Q: What does r2SCAN+rVV10 give for AuInTe2 (I-42m, No. 121)?
A: The formation energy is -0.3 eV/atom.

Task: estimate the DFT-r2SCAN result for CaTbPt6 (P4/mmm, No. 123).
Answer: formation energy -0.9 eV/atom

Q: What does DFT-r2SCAN give for arsenopyrite (FeAsS)?
A: The formation energy is -0.4 eV/atom.

Task: estimate the r2SCAN+rVV10 result for BaBiAs2 (C2/m, No. 12).
Answer: formation energy -0.7 eV/atom